According to r²SCAN, SnSi<sub>7</sub> [P3m1] (under uniaxial strain of +2.4% in the [0001] direction) has a volume of 22.1 Å³/atom.